DFT results

Calculations on NaNpCl5 in C2/c with r²SCAN+U yield a magnetisation of 0.16 T.
With r²SCAN+rVV10, we obtain for C2H4K2N2O5 in P21/c a hole density of states mass of 15 m_e, an effective density of valence states at 300 K of 1.4e+21 per cm³ and a distance to the next valence band of 0.00 eV.
Calculations on La3Zn2Ga9 in Immm with r²SCAN (remark: metallic, and in good metals electrons carry most of the heat) yield a bulk over shear modulus of 1.61, a longitudinal sound speed of 4.39 km/s, a transverse sound speed of 2.56 km/s, a mean sound speed of 2.84 km/s, a Debye temperature of 310 K and a minimum lattice thermal conductivity of 0.71 W/(m K).
Calculations on Ta2VPt in Ama2 with r²SCAN yield an elastic constant (C44) of 161 GPa, an elastic constant (C55) of 86.0 GPa and an elastic constant (C66) of 86.2 GPa.
With r²SCAN, we obtain for MnCu5Ge2 in P4/mmm an electrons per atom (filled shells, Mn 3d) of 5.7, a band centre from the Fermi level (filled shells, Mn 3d) of -3.11 eV, an electrons per atom (filled shells, Cu 3d) of 9.7, a band centre from the Fermi level (filled shells, Cu 3d) of -3.47 eV, an electrons per atom (filled shells, Ge 4s) of 1.6 and a band centre from the Fermi level (filled shells, Ge 4s) of -9.27 eV.
Calculations on La2SnSb4 in P-4m2 with r²SCAN+rVV10 yield a resistivity times mean free path along worst axis of 74.6 ×10⁻¹⁶ Ω m².
With r²SCAN, we obtain for Y4Au10Cd3 in Cmce a mean Bader basin volume (Y) of 14.8 Å³, a mean Bader basin volume (Au) of 23.6 Å³ and a mean Bader basin volume (Cd) of 17.6 Å³.
Calculations on Rb2H2Cl3F in Fmm2 with r²SCAN yield an electrons per atom (filled shells, Rb 4p) of 6.0, a band centre from the valence band top (filled shells, Rb 4p) of -8.75 eV, an electrons per atom (filled shells, H 1s) of 0.4, a band centre from the valence band top (filled shells, H 1s) of -5.45 eV, an electrons per atom (filled shells, Cl 3p) of 5.6 and a band centre from the valence band top (filled shells, Cl 3p) of -1.05 eV.